First-principles data

Calculations on TlSnPS₄ (space group Pna2₁, #33) with r2SCAN+rVV10 yield a shortest P–S bond length of 2.03 Å, a shortest Sn–S bond length of 2.69 Å and a shortest Tl–S bond length of 3.10 Å.
Calculations on WGeAs (space group C2/m, #12) with r2SCAN meta-GGA yield a NN As–As separation of 2.43 Å, a shortest W–As bond length of 2.55 Å and a shortest W–Ge bond length of 2.69 Å.
Calculations on CaMgAl (space group Imma, #74) with r2SCAN meta-GGA yield a shortest Mg–Al bond length of 2.95 Å and a shortest Ca–Al bond length of 3.41 Å.
With r2SCAN+rVV10, we obtain for NaPdBr₅ (space group C2/c, #15) a shortest Pd–Br bond length of 2.48 Å and a shortest Na–Br bond length of 2.91 Å.